DFT results

* Si3H8* → SiH3SiH2* + SiH3* on Si-terminated CoSi2(111) with 3.6 CO nm⁻² preadsorbed, 1.12 nm² cell: rev-vdW-DF2 (remark: this method missed its lab check on clean surfaces' barriers; an adsorbed state may be short-lived) activation energy of the reverse reaction from the separately adsorbed products 1.76 eV
* the reaction NH2* → NH* + H* on Ru(10-15) precovered with 8.9 NH per nm², 1.35 nm² cell: optB88-vdW//rev-vdW-DF2 (remark: the same calculation in rev-vdW-DF2 missed its lab check on clean surfaces' barriers; the layer rearranges into a higher form than its reference, and a lower one may exist) activation energy of the reverse reaction from the separately adsorbed products 1.22 eV
* dissociation of adsorbed CH3CH2I to adsorbed CH2CH2I and H on Ir(111) with 3.1 preadsorbed acetylacetonate ligands per nm², 1.61 nm² cell, acac: acetylacetonate: RPBE//rev-vdW-DF2 (remark: the layer rearranges into a higher form than its reference, and a lower one may exist; an adsorbed state may be short-lived; the layer rearranges into a lower form than its reference; the layer has a lower arrangement that the search missed; the barrier may be too high, as the path starts above the reactants' lowest state; the search may have missed a lower arrangement of the layer) activation energy of the reverse reaction from the separately adsorbed products 1.05 eV